Computed values

Formula	Space group	Case	Method	Surface energy [J/m^2]
zinc indium tin arsenide ZnIn₂SnAs₄	I4̄2m	(110) surface plane	r2SCAN+rVV10	0.74
aluminum silicide Al₃Si₂	R3̄m	(011̄2) surface plane	r2SCAN meta-GGA	0.80
PF3	Pnma	(103) surface	r2SCAN+rVV10	0.08
barium iridium oxide Ba₃Ir₂O₉	R3̄c	(112̄0) surface plane	r2SCAN meta-GGA	0.64
Tl₂PdAs₂Se₅(100) slab	C2/c	-	r2SCAN+rVV10	0.25
cubic spinel ZnGa₂O₄(100) slab	-	-	r2SCAN meta-GGA	1.38
Hf₂Nb₉Tc intermetallic	C2/m	(001) surface plane	r2SCAN meta-GGA	1.85
yttrium aluminum boride YAlB₄	Cmmm	(201) surface plane	r2SCAN meta-GGA	2.07
barium lanthanum oxide Ba₃La₄O₉	R3	(022̄7) surface plane	r2SCAN meta-GGA	0.73
Li₂MgCrRe₂B₆P₁₂(101̄0) slab	P31m	no spin	r2SCAN meta-GGA	2.10
Al₄GeSe₃S(010) slab	P1	-	r2SCAN+rVV10	0.64
AgCd3	P-6m2	(20-21) surface	r2SCAN meta-GGA	0.61